{"compound": "Rh2CuIn", "space_group": "Fm-3m", "method": "r2SCAN", "Im ε_inter at ħω = 0.5 eV": 32, "Im ε_inter at ħω = 0.75 eV": 26, "Im ε_inter at ħω = 1 eV": 17, "Im ε_inter at ħω = 1.25 eV": 15, "Im ε_inter at ħω = 1.5 eV": 17, "Im ε_inter at ħω = 2 eV": 19}
{"compound": "V2MoRh3", "space_group": "P4/mmm", "method": "r2SCAN", "Im ε_inter at ħω = 3 eV": 25, "Im ε_inter at ħω = 5 eV": 9.3}
{"compound": "NbAuIn2", "space_group": "P4/mmm", "method": "r2SCAN", "Im ε_inter at ħω = 3 eV": 15, "Im ε_inter at ħω = 5 eV": 12}
{"compound": "SrIrZn2", "space_group": "R3m", "method": "r2SCAN", "Im ε_inter at ħω = 0.5 eV": 38, "Im ε_inter at ħω = 0.75 eV": 53, "Im ε_inter at ħω = 1 eV": 16, "Im ε_inter at ħω = 1.25 eV": 13, "Im ε_inter at ħω = 1.5 eV": 22, "Im ε_inter at ħω = 2 eV": 15}
{"compound": "Ca2MgRh4Sb3", "space_group": "P-4m2", "method": "r2SCAN", "Im ε_inter at ħω = 0.5 eV": 61, "Im ε_inter at ħω = 0.75 eV": 38, "Im ε_inter at ħω = 1 eV": 34, "Im ε_inter at ħω = 1.25 eV": 24, "Im ε_inter at ħω = 1.5 eV": 19, "Im ε_inter at ħω = 2 eV": 16}
{"compound": "Pd4Pt2Ag", "space_group": "R-3m", "method": "r2SCAN", "Im ε_inter at ħω = 3 eV": 10, "Im ε_inter at ħω = 5 eV": 4.5}
{"compound": "MgIr3Ga2", "space_group": "P4/mmm", "method": "r2SCAN", "Im ε_inter at ħω = 0.5 eV": 22, "Im ε_inter at ħω = 0.75 eV": 20, "Im ε_inter at ħω = 1 eV": 15, "Im ε_inter at ħω = 1.25 eV": 12, "Im ε_inter at ħω = 1.5 eV": 14, "Im ε_inter at ħω = 2 eV": 15}
{"compound": "Sr3Ag2In3", "space_group": "Cmcm", "method": "r2SCAN", "Im ε_inter at ħω = 3 eV": 6.9, "Im ε_inter at ħω = 5 eV": 4.3}
{"compound": "Ca2Mg3Pt2", "space_group": "C2/m", "method": "r2SCAN", "Im ε_inter at ħω = 0.5 eV": 65, "Im ε_inter at ħω = 0.75 eV": 38, "Im ε_inter at ħω = 1 eV": 33, "Im ε_inter at ħω = 1.25 eV": 30, "Im ε_inter at ħω = 1.5 eV": 22, "Im ε_inter at ħω = 2 eV": 9.2}
{"compound": "ScPd2Au2", "space_group": "C2/m", "method": "r2SCAN", "Im ε_inter at ħω = 3 eV": 16, "Im ε_inter at ħω = 5 eV": 6.3}
{"compound": "TiNi2Si3", "space_group": "I4/mmm", "method": "r2SCAN", "Im ε_inter at ħω = 3 eV": 18, "Im ε_inter at ħω = 5 eV": 11}
{"compound": "YMgZr2Ir4", "space_group": "R-3m", "method": "r2SCAN", "Im ε_inter at ħω = 0.5 eV": 76, "Im ε_inter at ħω = 0.75 eV": 44, "Im ε_inter at ħω = 1 eV": 36, "Im ε_inter at ħω = 1.25 eV": 24, "Im ε_inter at ħω = 1.5 eV": 20, "Im ε_inter at ħω = 2 eV": 13}
{"compound": "Ti4PSe5", "space_group": "C2/m", "method": "r2SCAN", "Im ε_inter at ħω = 0.5 eV": 12, "Im ε_inter at ħω = 0.75 eV": 17, "Im ε_inter at ħω = 1 eV": 30, "Im ε_inter at ħω = 1.25 eV": 27, "Im ε_inter at ħω = 1.5 eV": 18, "Im ε_inter at ħω = 2 eV": 12}
{"compound": "Y5Bi4As", "space_group": "I4/mmm", "method": "r2SCAN+rVV10", "Im ε_inter at ħω = 0.5 eV": 8.0, "Im ε_inter at ħω = 0.75 eV": 2.7, "Im ε_inter at ħω = 1 eV": 7.4, "Im ε_inter at ħω = 1.25 eV": 14, "Im ε_inter at ħω = 1.5 eV": 13, "Im ε_inter at ħω = 2 eV": 12}
{"compound": "Ti2RhAu", "space_group": "P4/mmm", "method": "r2SCAN", "Im ε_inter at ħω = 3 eV": 16, "Im ε_inter at ħω = 5 eV": 12}
{"compound": "HfTaPt4", "space_group": "C2/m", "method": "r2SCAN", "Im ε_inter at ħω = 0.5 eV": 12, "Im ε_inter at ħω = 0.75 eV": 12, "Im ε_inter at ħω = 1 eV": 14, "Im ε_inter at ħω = 1.25 eV": 13, "Im ε_inter at ħω = 1.5 eV": 10, "Im ε_inter at ħω = 2 eV": 12}
{"compound": "NbMn4Ru", "space_group": "F-43m", "method": "r2SCAN", "Im ε_inter at ħω = 3 eV": 24, "Im ε_inter at ħω = 5 eV": 11}
{"compound": "BaSr2CaPt", "space_group": "P4/mmm", "method": "r2SCAN", "Im ε_inter at ħω = 3 eV": 4.3, "Im ε_inter at ħω = 5 eV": 2.4}
{"compound": "TiNiZnIn", "space_group": "F-43m", "method": "r2SCAN", "Im ε_inter at ħω = 0.5 eV": 5.2, "Im ε_inter at ħω = 0.75 eV": 14, "Im ε_inter at ħω = 1 eV": 26, "Im ε_inter at ħω = 1.25 eV": 30, "Im ε_inter at ħω = 1.5 eV": 18, "Im ε_inter at ħω = 2 eV": 13}
{"compound": "La2Ir4InGa3", "space_group": "P-4m2", "method": "r2SCAN", "Im ε_inter at ħω = 3 eV": 16, "Im ε_inter at ħω = 5 eV": 6.3}
{"compound": "AcRhSbO", "space_group": "P4/nmm", "method": "r2SCAN", "Im ε_inter at ħω = 3 eV": 8.5, "Im ε_inter at ħω = 5 eV": 6.6}
{"compound": "Ba3Zn4Ga2", "space_group": "C2/m", "method": "r2SCAN", "Im ε_inter at ħω = 0.5 eV": 76, "Im ε_inter at ħω = 0.75 eV": 38, "Im ε_inter at ħω = 1 eV": 30, "Im ε_inter at ħω = 1.25 eV": 25, "Im ε_inter at ħω = 1.5 eV": 17, "Im ε_inter at ħω = 2 eV": 7.5}
{"compound": "Zr2ZnSb3", "space_group": "P-4m2", "method": "r2SCAN", "Im ε_inter at ħω = 0.5 eV": 36, "Im ε_inter at ħω = 0.75 eV": 31, "Im ε_inter at ħω = 1 eV": 26, "Im ε_inter at ħω = 1.25 eV": 19, "Im ε_inter at ħω = 1.5 eV": 14, "Im ε_inter at ħω = 2 eV": 14}
{"compound": "Sr3Ag2", "space_group": "R-3", "method": "r2SCAN", "Im ε_inter at ħω = 0.5 eV": 70, "Im ε_inter at ħω = 0.75 eV": 45, "Im ε_inter at ħω = 1 eV": 26, "Im ε_inter at ħω = 1.25 eV": 19, "Im ε_inter at ħω = 1.5 eV": 14, "Im ε_inter at ħω = 2 eV": 6.7}